DFT results

1. the aqueous conversion of [Pb(C2H3N3)2(H2O)3]²⁺ (roughly square pyramidal, singlet, ligand bound by 2 ring N, protonated at ring N ×2) to [Pb(C2H3N3)2(H2O)2]²⁺ (seesaw, singlet, ligand bound by 2 ring N, protonated at ring N ×2), balanced by liquid water; ligand, in any protonation state: 1,2,4-triazole: PBE0-D3(BJ)/SMD//B3LYP-D4 with no outer waters (remark: not checked against measurements) standard free energy change ΔG° at 25 °C -3.9 kJ/mol
2. Rh(EtCp)(cod) adsorbed on Rh(100), cod: 1,5-cyclooctadiene: rev-vdW-DF2 (remark: this method missed its lab check; an adsorbed state has a lower form, perhaps behind a barrier) adsorption energy ΔE_ads (exothermic negative) -1.96 eV, E_f [reference phases: Rh(s), CH4(g), H2(g)] 13.04 eV
3. bilayer of a-SiO2 on top of a-InGaZnO4, Ga atom (bonded to 4 O at 1.82 to 1.95 Å; 3.2 Å from the defect's centre; 3.3 Å into the amorphous InGaZnO4 from the interface) at an O vacancy with 2 N in place of 2 O beside it (charge +2; 1.1 Å into the amorphous InGaZnO4 from the interface) in a stack: r2SCAN ΔSCF on HSE06 geometries (remark: atoms' shifts narrowly missed their lab check; one small model of the interface; includes a wider rearrangement of the stack; an unsure alignment) ΔEB(Ga 2p) referenced to the average line position inside the a-InGaZnO4 layer without the defect 0.59 eV
4. amorphous In-Zn oxide (In:Zn = 2:1), O atom (bonded to 3 In and 1 Zn; 2.81 Å from the defect) at an O vacancy (charge +2; the missing O was bonded to 2 In and 2 Zn; nearest metals Zn at 2.0 Å, In at 2.2 Å, Zn at 2.3 Å, In at 2.4 Å and In at 3.6 Å): HSE06 on r2SCAN geometries (remark: such values missed their lab check; a learned potential made the glass; includes a lasting rearrangement of the glass) ¹⁷O C_Q 3.46 MHz
5. gas-phase oxidative addition Mo(EtCp)2 + CH4 → MoH(EtCp)2(CH3): transition-state theory with Eckart tunneling on r2SCAN-D4//ωB97X-D3(BJ) (remark: the same calculation in ωB97M-V missed its lab check on rates; needs a change of spin, so may be far slower; another path, which needs no crossing of spins, may set the rate; may be far slower at low pressure) log10 k (k in cm³ molecule⁻¹ s⁻¹, 100 °C, singlet path, high-pressure limit) -22.2, log10 k (k in cm³ molecule⁻¹ s⁻¹, 200 °C, singlet path, high-pressure limit) -20.5, log10 k (k in cm³ molecule⁻¹ s⁻¹, 300 °C, singlet path, high-pressure limit) -19.4, log10 k (k in cm³ molecule⁻¹ s⁻¹, 400 °C, singlet path, high-pressure limit) -18.6
6. amorphous oxide of In and Ga in the atomic ratio 1:5, O atom (neighbours Ga at 1.84 Å (which has 4 O), Ga at 1.89 Å (4 O), In at 2.10 Å (6 O)), defect-free quenched configuration #2, spectral broadening 1 eV, measured ZnO peak used as the energy calibration standard: LAK with a full core hole on r2SCAN geometries (remark: such values missed their lab check; a learned potential made the glass) photon energy at which the O K-edge absorption cross section first reaches 0.25 Mb 532.59 eV, intensity-weighted mean energy of the O K-edge absorption (528–548 eV) 538.76 eV, O K-edge NEXAFS peak position (1st of 3) 534.9 eV, O K-edge NEXAFS peak energy (2nd peak out of 3) 538.2 eV, energy of the 3rd of 3 peaks in the O K-edge XAS spectrum 546.0 eV
7. monoclinic HfO2 (space group P21/c), Sr on Hf's site next to W on Hf's site, charge -1, spin 1/2, about C1 symmetry: DFT-HSE06 total net spin on hafnium atoms 0.03 electrons, total net spin on oxygen atoms 0.23 electrons, total net spin on strontium atoms 0.00 electrons, total net spin on tungsten atoms 0.74 electrons
8. amorphous oxide of Ga and Zn in the atomic ratio 1:1, O atom (bonded to 4 Zn at 1.94 to 2.01 Å), sample 4, generated by quenching, no defect introduced: DFT-r2SCAN (remark: such values missed their lab check; a learned potential made the glass) ¹⁷O C_Q 2.69 MHz, quadrupolar asymmetry 0.61
9. cubic yttrium oxide, Si(i) diffusion, path: the lowest for long-range travel, charge 0: DFT-r2SCAN (remark: not checked against measurements) migration energy ΔEm 1.44 eV
10. tetragonal Ru2Al3 (space group I4/mmm), vacancy-mediated migration of Ge, replacing aluminum, with an aluminum-site vacancy as its partner: DFT-r2SCAN (remark: not checked against measurements; an upper bound; activation energies built on it missed their lab check) activation energy for migration within the (001) plane 1.05 eV, upper bound on the migration barrier for three-dimensional diffusion 3.52 eV, maximum saddle-point energy of the dopant-moving jumps, with the lowest dopant–vacancy pair as zero 0.98 eV
11. Si(100)-(2×1) with coadsorbed NH2 and H (one pair per dimer, all NH2 along one edge of the dimer row), band of the scissor of NH2 bonded to Si (2 modes per cell) at the reacting site after the step N-H* + SiMe3(NMe2) → N-SiMe3* + HNMe2, lateral cell size 1.2 nm²: rev-vdW-DF2 (remark: not checked against measurements; the product may have lower forms) IR intensity per cell with the field normal to the surface 8.2 km/mol
12. Mo substitution for Si at the (131) TB of C54 TiSi2, 1 solute atom per 0.73 nm², axes chosen with a < b < c: RPBE (remark: not checked against measurements) solute-induced change in the work of separation per solute atom in the Rice-Wang model, lowest-energy site on either fracture surface (negative = embrittling) 0.14 eV
13. net deposition reaction 5 Ti(CH3CH(CH3)O)4(gas) + 9 SiH2Cl2(gas) = Ti5Si3(solid) + 6 SiHCl3(gas) + 20 CH3C(CH3)O(gas) + 16 H2(gas): r2SCAN+rVV10//rev-vdW-DF2 (remark: this method missed its lab check, putting depositions too far uphill) reaction energy (electronic) 31.81 eV, ΔG_rxn (200 °C, each gas at 1 bar) 8.29 eV, ΔG_rxn (300 °C, each gas at 1 bar) 4.16 eV, ΔG_rxn (400 °C, each gas at 1 bar) 0.03 eV
14. added argon atom in amorphous Ru50Ta50, in one cell, at the highest saddle of the easiest endless path, with nearby atoms Ru 2.32, Ta 2.34, Ru 2.39, Ta 2.70 Å away, without zero-point energy: RPBE on rescaled r2SCAN geometries (remark: not checked against measurements; for H in metallic glasses such barriers are mostly above the measured ones; a learned potential made the glass) Ea,perm per atom (Ar gas reference) 8.92 eV
15. Hf_Mo–H_ad defect pair in a free-standing trigonal-prismatic (2H) MoSe2 monolayer: r2SCAN+rVV10 (remark: depends on the cell's size; the same atoms are lower as another defect; such values missed their lab check) trap level Et − Ev (0/+1) -0.21 eV, trap depth Ec − Et (0/+1) 1.78 eV, (+1/0) transition level referenced to vacuum -5.79 eV
16. GeSe2 in non-crystalline form, one Kr atom, TS geometry at one supercell's bottleneck, centred 2.32 Å from the nearest atom of the empty host, with a closest Kr–Se contact of 3.37 Å: r2SCAN+rVV10 (remark: a learned potential made the glass) Bader charge on Kr -0.03 e, largest shift in position of a host atom 1.48 Å, strain energy E_strain of the host glass 0.72 eV
17. amorphous In-Zn oxide (In:Zn = 1:5), O atom (bonded to 2 In and 2 Zn; 3.07 Å from the defect) at an O vacancy holding one H (charge -1; as H on metal; the missing O was bonded to 1 In and 3 Zn; nearest metals Zn at 1.8 Å, Zn at 2.0 Å, Zn at 2.2 Å, In at 2.7 Å and Zn at 3.0 Å): DFT-r2SCAN (remark: such values missed their lab check; a learned potential made the glass; it may ionize in a larger cell; metals trap two of the electrons, and in HSE06 such forms are almost never as stable as charge +1; includes a lasting rearrangement of the glass) ¹⁷O C_Q 2.12 MHz, quadrupolar asymmetry 0.32
18. baddeleyite (zirconia), Ge substituting for Zr complexed with N substituting for O, charge 0, spin 1/2, on the O site with 3 Zr at a mean 2.09 Å, about C1 symmetry, nucleus: Zr with 6 O at 2.05 to 2.31 Å and 1 N at 2.25 Å, 2.25 Å from the atom with the most spin: DFT-HSE06 (remark: this charge is never the stable one) ⁹¹Zr nuclear quadrupole coupling constant (NQCC) -28.3 MHz, η_EFG 0.77, spin-up minus spin-down electron count in the atom's Voronoi cell -0.009 electrons, s-orbital spin population in the atom's PAW sphere -0.003 electrons, net p-electron spin within the atom's projector augmented-wave sphere -0.001 electrons, d-orbital spin population in the atom's PAW sphere -0.009 electrons
19. antipolar orthorhombic (Pbca) ZrO2 doped with 6.25 cat.% Lu, charge-compensated by oxygen vacancies on 1.56% of the O sites, epitaxial constraint: polar phase (001), biaxial strain -2%, orientation of lowest energy for this phase, 1 SQS, Zr30Lu2O63: r2SCAN+rVV10 volume per cation 33.89 Å³, average in-plane normal stress, (σ1 + σ2)/2, tension positive -0.1 GPa
20. Si–Si oxidation by HO2⁻(aq) in silicon modeled as the Si(SiH3)F2-SiH3 cluster, reactants plus 2 explicit H2O, etchant conc. 1 M, multistep oxidative route: ωB97M-V/SMD//B3LYP-D4 (remark: this method missed its lab check) relative electronic energy of the pre-reactive complex (separated reactants set to zero) -35.6 kJ/mol, electronic energy of the first transition state (Si-O bond formation) relative to the separated reactants -34.2 kJ/mol, E_elec rel. to isolated reactants (INT, adduct) -115.3 kJ/mol, ΔEel of the second saddle point vs. separated reactants, Si-O forms, Si-Si breaks, O-O breaks and H transfer -83.0 kJ/mol, electronic energy of the post-reactive complex measured from the reactants at infinite separation -674.1 kJ/mol
21. polar orthorhombic (Pca21) HfO2 with Sn on 6.25% of the cation sites, (111) film at +2% biaxial strain, one quasi-random Hf30Sn2O64 cell, uniform polarization reversal with the polar and spacer layers swapping roles: DFT-PBEsol (remark: the same calculation in r2SCAN+rVV10 missed its lab check; real films switch at far lower fields) forward-switching intrinsic Ec, from the steepest gradient of the energy–polarization path 11.6 MV/cm, theoretical intrinsic coercivity from the steepest slope of the polarization-reversal path, backward 11.5 MV/cm
22. amorphous oxide of In and Ga in the atomic ratio 3:1, In atom (with a share of the trapped electrons; neighbours O at 2.10, 2.15 and 2.21 Å; nearest metal In at 3.07 Å; 2.59 Å from the defect) at interstitial H (charge -1; as a hydroxyl; nearest metals In at 2.6 Å, In at 2.6 Å, In at 2.9 Å, In at 3.2 Å and In at 3.5 Å): HSE06 on r2SCAN geometries (remark: such values missed their lab check, which had only other elements; a learned potential made the glass; metals trap two of the electrons, and in HSE06 such forms are almost never as stable as charge +1; the sign means little, as η is near 1) quadrupole coupling constant C_Q of ¹¹⁵In -253 MHz, quadrupolar asymmetry 0.92
23. pseudomorphic Al0.25Ga0.75N on GaN(0001), N atom (bonded to 4 Ga at 1.92 to 1.97 Å; 3.2 Å from the defect's centre; 3.5 Å into the GaN from the interface at the N face (000-1) of GaN) at an N vacancy (charge -1; 3.6 Å into the GaN from the interface at the N face (000-1) of GaN) in a stack: r2SCAN ΔSCF on HSE06 geometries (remark: atoms' shifts narrowly missed their lab check; one small model of the interface; the alloy is an ordered stand-in) N 1s core-level shift (CLS) referenced to the same atom in the defect-free cell -0.60 eV
24. O dangling bond (backed by one Al) with added H near the interface of amorphous Al2O3 on monolayer MoS2, d_int = 0.3 Å (in a-Al2O3, from interface #2): HSE06+D3(BJ) (remark: one site in one model) total spin magnetization in charge state 0 0.00 μ_B
25. the second transition state in the aqueous cleavage of the In-As bond of In(OH)2(H2O)-AsH2 (a cluster model of InAs) by HF, 1 further explicit water, etchant at 1 mol/L, a path on which the metal first binds the new group; at this point: 3 H transfers: ωB97M-V/SMD//B3LYP-D4 WBI(In–As_leaving) 0.76, IAO net charge q(In) of the central atom 1.45 e, IAO partial charge of the leaving arsenic atom 0.08 e
26. amorphous In-Ga-Zn oxide (In:Ga:Zn = 1:2:1), Ga atom (neighbours O at 1.82, 1.83 and 1.87 Å; H at 1.65 Å; nearest metal Ga at 3.07 Å; 1.65 Å from the defect) at interstitial H (charge -1; as H on metal; nearest metals Ga at 1.7 Å, In at 2.1 Å, Zn at 3.5 Å, Ga at 3.6 Å and Ga at 3.8 Å): LAK ΔSCF on r2SCAN geometries (remark: not checked against measurements; a learned potential made the glass; usually not the lowest form at this charge; includes a lasting rearrangement of the glass; without the cell's charged background, about 0.2 eV higher per unit of positive charge) gallium 2p core-level binding energy minus its mean value in the film without defects -0.32 eV
27. gas-phase proton-transfer reaction Mo(OH)Cl4 + H2O → Mo(OH)2Cl3 + HCl: PBE0-D3(BJ)//ωB97X-D3(BJ) (remark: the same calculation in ωB97M-V missed its lab check on activation energies) enthalpy of activation at 298 K (doublet pathway, from separated reactants) 3.2 kJ/mol
28. (111) surface of CdF2, reaction Cd(Me2amd)* + F* → Cd vacancy + CdF(Me2amd)(g) (Me2amd = N,N'-dimethylacetamidinate) at a top Cd atom (originally bonded to 7 F), lateral cell area of 1.50 nm²: HSE06-D3(BJ)//r2SCAN+rVV10 (remark: not checked against measurements; a state may be metastable) etch product desorption energy 3.94 eV
29. bare wurtzite ZnO(10-10), Si atom (in H2ISi; bonded to 2 H and I, and to O of the surface) of reacted SiH2I2 (split into H2ISi (on O and Zn) and I (on Zn)), coverage 0.75 per nm²: r2SCAN ΔSCF on r2SCAN+rVV10 geometries (remark: its lab check passed, but had no case like this; other products may be lower) EB(Si 2p3/2) (adsorbate-free surface E_vac = 0, calibrated to one experimental line) 107.03 eV
30. adsorbate-free Co (0001) facet, surface Co atom (bonded to 9 Co, and to N of the adsorbate; 0.1 Å above the adsorbate-free surface's top heavy atom) beside the adsorbed product of the step NH3 → NH2* + H* (NH3 dissociates at a bond to H), areal coverage of 1.19 per square nanometer: RPBE ΔSCF on r2SCAN+rVV10 geometries (remark: the product may have lower forms; about the mean of a spin-split line) cobalt 2p3/2 core-electron binding energy shift (ΔCEBE) from the same level in the substrate -0.01 eV
31. layered h-Al0.67Sc0.33N (constrained flat) doped with 2.08 cat.% Hf and with C on 2.08% of the anion sites, cell and ions relaxed to zero stress, single Al31Sc16HfCN47 SQS cell: DFT-r2SCAN (remark: not checked against measurements) relative energy with respect to the wurtzite phase 86.2 meV per formula unit
32. otherwise clean GaN(10-10) surface, reaction H2O(g) + C2H5* → OH* + C2H6(g) (exchange with a surface group; the molecule's H atom bonds to the surface group's C atom, and the rest of the molecule stays on the surface) at a surface Ga atom, co-adsorbed H on an adjacent N, slab supercell with 1.32 nm² surface area per side: HSE06-D3(BJ)//r2SCAN+rVV10 (remark: not checked against measurements) overall reaction energy, from separated reactants to separated products -0.64 eV